two-atom system of uncharged Rb and Ag in free space, CM-frame energies, classical scattering off the repulsive wall of the lowest electronic state found; scalar-relativistic r²SCAN (remark: not checked against measurements); momentum-transfer cross section (at 100 eV): 4.80 Å²; momentum-transfer cross section (at 300 eV): 3.07 Å²; momentum-transfer cross section (at 1000 eV): 1.75 Å²; momentum-transfer cross section (at 3000 eV): 0.911 Å²
two-atom system of uncharged Sc and Tl in free space, CM-frame energies, classical scattering off the repulsive wall of the lowest electronic state found; scalar-relativistic ωB97M-V (remark: not checked against measurements); momentum-transfer cross section (at 100 eV): 4.86 Å²; momentum-transfer cross section (at 300 eV): 2.95 Å²; momentum-transfer cross section (at 1000 eV): 1.60 Å²; momentum-transfer cross section (at 3000 eV): 0.847 Å²
two-atom system of uncharged He and Nb in free space, CM-frame energies, classical scattering off the repulsive wall of the lowest electronic state found; scalar-relativistic r²SCAN (remark: not checked against measurements); momentum-transfer cross section (at 100 eV): 1.64 Å²; momentum-transfer cross section (at 300 eV): 0.816 Å²; momentum-transfer cross section (at 1000 eV): 0.320 Å²; momentum-transfer cross section (at 3000 eV): 0.110 Å²
an isolated pair of neutral Ge and Xe atoms, lowest electronic state found, classical scattering by the repulsive part of the potential, by centre-of-mass energy; scalar-relativistic PBE0 (remark: not checked against measurements); momentum-transfer cross section (at 100 eV): 5.08 Å²; momentum-transfer cross section (at 300 eV): 3.09 Å²; momentum-transfer cross section (at 1000 eV): 1.71 Å²; momentum-transfer cross section (at 3000 eV): 0.891 Å²
two-atom system of uncharged S and Ta in free space, CM-frame energies, classical scattering off the repulsive wall of the lowest electronic state found; scalar-relativistic PBE0 (remark: not checked against measurements); momentum-transfer cross section (at 100 eV): 4.03 Å²; momentum-transfer cross section (at 300 eV): 2.50 Å²; momentum-transfer cross section (at 1000 eV): 1.32 Å²; momentum-transfer cross section (at 3000 eV): 0.677 Å²
two-atom system of uncharged Mg and Ta in free space, CM-frame energies, classical scattering off the repulsive wall of the lowest electronic state found; scalar-relativistic PBE0 (remark: not checked against measurements); momentum-transfer cross section (at 100 eV): 3.83 Å²; momentum-transfer cross section (at 300 eV): 2.23 Å²; momentum-transfer cross section (at 1000 eV): 1.14 Å²; momentum-transfer cross section (at 3000 eV): 0.572 Å²
two-atom system of uncharged Zn and Xe in free space, CM-frame energies, classical scattering off the repulsive wall of the lowest electronic state found; scalar-relativistic Hartree-Fock (remark: not checked against measurements); momentum-transfer cross section (at 100 eV): 4.71 Å²; momentum-transfer cross section (at 300 eV): 2.93 Å²; momentum-transfer cross section (at 1000 eV): 1.64 Å²; momentum-transfer cross section (at 3000 eV): 0.857 Å²
an isolated pair of neutral Cu and Rh atoms, lowest electronic state found, classical scattering by the repulsive part of the potential, by centre-of-mass energy; scalar-relativistic MP2 (remark: not checked against measurements; less sure, as one determinant describes the pair poorly); momentum-transfer cross section (at 3000 eV): 0.774 Å²
two-atom system of uncharged Mg and Cr in free space, CM-frame energies, classical scattering off the repulsive wall of the lowest electronic state found; scalar-relativistic LDA (remark: not checked against measurements); momentum-transfer cross section (at 100 eV): 2.97 Å²; momentum-transfer cross section (at 300 eV): 1.62 Å²; momentum-transfer cross section (at 1000 eV): 0.732 Å²; momentum-transfer cross section (at 3000 eV): 0.333 Å²
an isolated pair of neutral Br and Xe atoms, lowest electronic state found, classical scattering by the repulsive part of the potential, by centre-of-mass energy; scalar-relativistic MP2 (remark: not checked against measurements); momentum-transfer cross section (at 100 eV): 5.58 Å²; momentum-transfer cross section (at 300 eV): 3.39 Å²
an isolated pair of neutral Ar and Sr atoms, lowest electronic state found, classical scattering by the repulsive part of the potential, by centre-of-mass energy; scalar-relativistic CCSD(T) (remark: not checked against measurements; less sure, as one determinant describes the pair poorly); momentum-transfer cross section (at 100 eV): 4.56 Å²; momentum-transfer cross section (at 300 eV): 2.57 Å²; momentum-transfer cross section (at 1000 eV): 1.21 Å²
two-atom system of uncharged H and Cr in free space, CM-frame energies, classical scattering off the repulsive wall of the lowest electronic state found; scalar-relativistic ωB97M-V (remark: not checked against measurements); momentum-transfer cross section (at 100 eV): 0.779 Å²; momentum-transfer cross section (at 300 eV): 0.354 Å²; momentum-transfer cross section (at 1000 eV): 0.117 Å²; momentum-transfer cross section (at 3000 eV): 0.0322 Å²
two-atom system of uncharged Pd and Cd in free space, CM-frame energies, classical scattering off the repulsive wall of the lowest electronic state found; scalar-relativistic LDA (remark: not checked against measurements); momentum-transfer cross section (at 100 eV): 5.20 Å²; momentum-transfer cross section (at 300 eV): 3.35 Å²; momentum-transfer cross section (at 1000 eV): 1.88 Å²; momentum-transfer cross section (at 3000 eV): 1.04 Å²
two-atom system of uncharged N and Sr in free space, CM-frame energies, classical scattering off the repulsive wall of the lowest electronic state found; scalar-relativistic r²SCAN (remark: not checked against measurements); momentum-transfer cross section (at 100 eV): 2.57 Å²; momentum-transfer cross section (at 300 eV): 1.53 Å²; momentum-transfer cross section (at 1000 eV): 0.714 Å²; momentum-transfer cross section (at 3000 eV): 0.312 Å²
two-atom system of uncharged Ca and Sr in free space, CM-frame energies, classical scattering off the repulsive wall of the lowest electronic state found; scalar-relativistic PBE0 (remark: not checked against measurements); momentum-transfer cross section (at 100 eV): 4.45 Å²; momentum-transfer cross section (at 300 eV): 2.57 Å²; momentum-transfer cross section (at 1000 eV): 1.26 Å²; momentum-transfer cross section (at 3000 eV): 0.603 Å²
two-atom system of uncharged Zn and Lu in free space, CM-frame energies, classical scattering off the repulsive wall of the lowest electronic state found; scalar-relativistic CCSD(T) (remark: not checked against measurements; less sure, as one determinant describes the pair poorly); momentum-transfer cross section (at 100 eV): 4.32 Å²
two-atom system of uncharged Sr and I in free space, CM-frame energies, classical scattering off the repulsive wall of the lowest electronic state found; scalar-relativistic CCSD(T) (remark: not checked against measurements); momentum-transfer cross section (at 100 eV): 6.01 Å²; momentum-transfer cross section (at 300 eV): 3.57 Å²; momentum-transfer cross section (at 1000 eV): 1.90 Å²; momentum-transfer cross section (at 3000 eV): 1.00 Å²
two-atom system of uncharged N and Bi in free space, CM-frame energies, classical scattering off the repulsive wall of the lowest electronic state found; scalar-relativistic r²SCAN (remark: not checked against measurements); momentum-transfer cross section (at 100 eV): 3.32 Å²; momentum-transfer cross section (at 300 eV): 1.96 Å²; momentum-transfer cross section (at 1000 eV): 0.981 Å²; momentum-transfer cross section (at 3000 eV): 0.461 Å²
two-atom system of uncharged Fe and Pd in free space, CM-frame energies, classical scattering off the repulsive wall of the lowest electronic state found; scalar-relativistic PBE0 (remark: not checked against measurements); momentum-transfer cross section (at 100 eV): 3.87 Å²; momentum-transfer cross section (at 300 eV): 2.44 Å²; momentum-transfer cross section (at 1000 eV): 1.38 Å²; momentum-transfer cross section (at 3000 eV): 0.745 Å²
two-atom system of uncharged V and Hf in free space, CM-frame energies, classical scattering off the repulsive wall of the lowest electronic state found; scalar-relativistic r²SCAN (remark: not checked against measurements); momentum-transfer cross section (at 100 eV): 3.90 Å²; momentum-transfer cross section (at 300 eV): 2.54 Å²; momentum-transfer cross section (at 1000 eV): 1.47 Å²; momentum-transfer cross section (at 3000 eV): 0.792 Å²
an isolated pair of neutral O and Sb atoms, lowest electronic state found, classical scattering by the repulsive part of the potential, by centre-of-mass energy; scalar-relativistic CCSD(T) (remark: not checked against measurements); momentum-transfer cross section (at 100 eV): 3.14 Å²; momentum-transfer cross section (at 300 eV): 1.85 Å²; momentum-transfer cross section (at 1000 eV): 0.905 Å²; momentum-transfer cross section (at 3000 eV): 0.411 Å²
two-atom system of uncharged Al and W in free space, CM-frame energies, classical scattering off the repulsive wall of the lowest electronic state found; scalar-relativistic ωB97M-V (remark: not checked against measurements); momentum-transfer cross section (at 100 eV): 3.89 Å²; momentum-transfer cross section (at 300 eV): 2.36 Å²; momentum-transfer cross section (at 1000 eV): 1.20 Å²; momentum-transfer cross section (at 3000 eV): 0.609 Å²
two-atom system of uncharged Ga and Pd in free space, CM-frame energies, classical scattering off the repulsive wall of the lowest electronic state found; scalar-relativistic Hartree-Fock (remark: not checked against measurements); momentum-transfer cross section (at 100 eV): 4.37 Å²; momentum-transfer cross section (at 300 eV): 2.77 Å²; momentum-transfer cross section (at 1000 eV): 1.49 Å²; momentum-transfer cross section (at 3000 eV): 0.805 Å²
two-atom system of uncharged Ti and V in free space, CM-frame energies, classical scattering off the repulsive wall of the lowest electronic state found; scalar-relativistic ωB97M-V (remark: not checked against measurements); momentum-transfer cross section (at 100 eV): 2.94 Å²; momentum-transfer cross section (at 300 eV): 1.80 Å²; momentum-transfer cross section (at 1000 eV): 0.974 Å²; momentum-transfer cross section (at 3000 eV): 0.468 Å²
two-atom system of uncharged Tc and Ag in free space, CM-frame energies, classical scattering off the repulsive wall of the lowest electronic state found; scalar-relativistic MP2 (remark: not checked against measurements; less sure, as one determinant describes the pair poorly); momentum-transfer cross section (at 100 eV): 4.82 Å²; momentum-transfer cross section (at 300 eV): 3.11 Å²; momentum-transfer cross section (at 1000 eV): 1.82 Å²; momentum-transfer cross section (at 3000 eV): 0.995 Å²
two-atom system of uncharged F and Rh in free space, CM-frame energies, classical scattering off the repulsive wall of the lowest electronic state found; scalar-relativistic r²SCAN (remark: not checked against measurements); momentum-transfer cross section (at 100 eV): 2.77 Å²; momentum-transfer cross section (at 300 eV): 1.67 Å²; momentum-transfer cross section (at 1000 eV): 0.869 Å²; momentum-transfer cross section (at 3000 eV): 0.404 Å²
two-atom system of uncharged P and Ga in free space, CM-frame energies, classical scattering off the repulsive wall of the lowest electronic state found; scalar-relativistic CCSD(T) (remark: not checked against measurements); momentum-transfer cross section (at 100 eV): 3.10 Å²; momentum-transfer cross section (at 300 eV): 1.83 Å²; momentum-transfer cross section (at 1000 eV): 0.952 Å²; momentum-transfer cross section (at 3000 eV): 0.445 Å²
two-atom system of uncharged Co and Hf in free space, CM-frame energies, classical scattering off the repulsive wall of the lowest electronic state found; scalar-relativistic CCSD(T) (remark: not checked against measurements; less sure, as one determinant describes the pair poorly); momentum-transfer cross section (at 100 eV): 3.82 Å²; momentum-transfer cross section (at 300 eV): 2.56 Å²
two-atom system of uncharged O and Bi in free space, CM-frame energies, classical scattering off the repulsive wall of the lowest electronic state found; scalar-relativistic Hartree-Fock (remark: not checked against measurements); momentum-transfer cross section (at 100 eV): 3.48 Å²; momentum-transfer cross section (at 300 eV): 2.08 Å²; momentum-transfer cross section (at 1000 eV): 1.05 Å²; momentum-transfer cross section (at 3000 eV): 0.504 Å²
two-atom system of uncharged F and Ar in free space, CM-frame energies, classical scattering off the repulsive wall of the lowest electronic state found; scalar-relativistic LDA (remark: not checked against measurements); momentum-transfer cross section (at 100 eV): 2.14 Å²; momentum-transfer cross section (at 300 eV): 1.26 Å²; momentum-transfer cross section (at 1000 eV): 0.572 Å²; momentum-transfer cross section (at 3000 eV): 0.227 Å²
two-atom system of uncharged V and Cu in free space, CM-frame energies, classical scattering off the repulsive wall of the lowest electronic state found; scalar-relativistic ωB97M-V (remark: not checked against measurements); momentum-transfer cross section (at 100 eV): 3.20 Å²; momentum-transfer cross section (at 300 eV): 1.95 Å²; momentum-transfer cross section (at 1000 eV): 1.04 Å²; momentum-transfer cross section (at 3000 eV): 0.542 Å²
two-atom system of uncharged Al and Ru in free space, CM-frame energies, classical scattering off the repulsive wall of the lowest electronic state found; scalar-relativistic LDA (remark: not checked against measurements); momentum-transfer cross section (at 100 eV): 3.53 Å²; momentum-transfer cross section (at 300 eV): 2.15 Å²; momentum-transfer cross section (at 1000 eV): 1.07 Å²; momentum-transfer cross section (at 3000 eV): 0.512 Å²